Calculated properties

HSE06 hybrid DFT gives Pt_Si–Se_Si in diamond cubic Si in Fd-3m (charge +1, spin 1/2, about C1 symmetry, nucleus: Si with 4 Si at 2.35 to 2.36 Å, 5.93 Å from the atom with the most spin) (remark: sensitive to the k-mesh; the isotropic part lacks core polarization) an isotropic ²⁹Si hyperfine coupling a of -28.0 MHz and an axial ²⁹Si hyperfine coupling b (A∥ = a + 2b) of -4.59 MHz.

r2SCAN meta-GGA predicts that an O vacancy near the interface of HfO2 on SiO2 on Si(001) (0.1 Å inside the amorphous HfO2 layer from interface 3 (second SiO2/HfO2 boundary), 2 Hf and 1 Si neighbours bonded) (remark: one site in one model; one charge is only metastable; the same calculation in HSE06 missed its lab check) has a transition level above valence band of Si (+1/0) of -1.15 eV.

HSE06 (partly with r2SCAN force constants) + T-matrix and Boltzmann transport gives interstitial P in diamond-cubic Ge in Fd-3m (charge -1, no free-carrier scattering, 1e20 defects/cm³) (remark: the same calculation in r2SCAN missed its lab check on dopants that give free carriers; rough, as its electronic state depends on the k-points; rough, as an atom is too loosely held to be harmonic) a lattice thermal conductivity at 300 K (with only the defect's force-constant change, as if it had no mass) of 39.9 W/(m K).

r2SCAN + one-dimensional multiphonon theory with HSE06 coupling gives Si_Ga–F_i in InGaZnO4 in P2/m (cation-ordered cell, M = 1 μB at charge +1, M = 0 μB at charge 0, metastable structure in charge state 0) (remark: the same atoms are lower as another defect; one vibration describes it poorly; one charge would lose its carrier to a band; other routes probably dominate; such values missed their lab check badly, and real capture can be far faster) a direct multiphonon capture cross-section at 300 K (electron capture at charge +1) of 9e-17 cm².

DFT (PBEsol) predicts that an ordered alloy with Cr on 1 of 16 Ru sites in Ru in P63/mmc (Ru15Cr (P-6m2), uncharged cell) has a mean lattice constant a (of the host's cell) of 2.684 Å and a mean lattice constant c (of the host's cell) of 4.237 Å.

r2SCAN meta-GGA predicts that Al_Si–V_N in beta-Si3N4 (N site surrounded by 3 Si atoms averaging 1.73 Å away, m_tot(q = +1) = 1 μB, m_tot(q = 0) = 0 μB) (remark: one charge is never the lowest (negative U); one charge would lose its carrier to a band; such values missed their lab check) has an effective phonon energy (charge +1, along the +1/0 configuration coordinate) of 31 meV, a relaxation energy (charge 0, from the geometry of charge +1) of 1.56 eV, a Huang Rhys factor (charge 0, from the geometry of charge +1) of 34, an effective phonon energy (charge 0, along the +1/0 configuration coordinate) of 42 meV and an emission width at 0 K (electron capture at charge +1) of 0.65 eV.

DFT (PBEsol) predicts that diffusion of the interstitial C along the coincidence interface of Si-terminated CoSi2(111) with bcc Ta(110) (matched at 5:8 surface cells, rotated by 24.7°, Ta strained by 0.5% and -1.5%) (remark: the same calculation in r2SCAN missed its lab check; an idealized interface; the defect probably lies lower away from the interface; the defect's lowest form includes an antisite, and might come apart; some host atoms leave their sites in the lowest form) has a migration barrier in the easiest direction minus the bulk's of -0.20 eV and a migration barrier in the easiest direction minus the bulk's, plus the segregation energy of -3.07 eV.

DD-r2SCAN + one-dimensional multiphonon theory with HSE06 coupling gives Al on Ti's site in anatase TiO2 in I41/amd (net spin 2 μB at charge +1 and 1 μB at charge 0) (remark: the same atoms are lower as another defect; from an extrapolated curve; other routes probably dominate; such values missed their lab check badly, and real capture can be far faster) a direct multiphonon capture cross-section at 300 K (electron capture at charge +1) of 1.2e-21 cm².

HISS predicts that an O vacancy near the interface of an amorphous HfO2 layer on a WS2 monolayer (1.6 Å from interface 2 in a-HfO2, coordinated by 3 Hf) (remark: one site in one model; one charge is only metastable; the defect moves or rebonds away from this site; not converged with the cell's size; a lower structure may be missing; the same calculation in HSE06 missed its lab check) has a transition level above valence band of monolayer WS2 (+2/0) of 3.39 eV.

r2SCAN meta-GGA gives a Ga atom (bonded to 4 O and 1 H; to 5 O without the defect; 1.92 Å from the defect) at an O vacancy holding two H (charge +2; as one H on metal and a hydroxyl; the missing O was bonded to 3 Ga; nearest metals Ga at 1.7 Å, Ga at 2.1 Å, Ga at 2.9 Å, Ga at 3.3 Å and Ga at 3.4 Å) in amorphous Ga2O3 (remark: not checked against measurements; a learned potential made the glass; without the cell's charged background, about 0.2 eV higher per unit of positive charge; with the core hole its sign may differ) an initial-state Ga 1s binding-energy shift (relative to its element's mean in the defect-free film) of 0.54 eV and an initial-state Ga 1s binding-energy shift (relative to the same atom without the defect) of 0.50 eV.

PBEsol on HSE06 geometries predicts that S on O's site next to a vacancy of O in monoclinic HfO2 in P21/c (charge +1, spin 1/2, on the O site with 3 Hf at a mean 2.08 Å and the O site with 3 Hf at a mean 2.08 Å, about C1 symmetry, nucleus: Hf with 6 O at 2.03 to 2.28 Å and 1 S at 2.50 Å, 5.95 Å from the atom with the most spin) has a net spin on the atom (in its Voronoi cell) of 0.025 electrons.

rev-vdW-DF2 gives NiAl(100)-Al surface carrying an atomic O adlayer (in-plane cell area 1.0 nm²) (remark: the surface itself rearranges; lies above a mixture of thinner and denser layers in rev-vdW-DF2; may be far too high, as forms that rebuild the surface were set aside) a work function (9.0 per nm²) of 4.71 eV, a mean Bader charge per adsorbate (9.0 per nm²) of -1.71 e, a work function (10.0 per nm²) of 4.95 eV and a mean Bader charge per adsorbate (10.0 per nm²) of -1.69 e.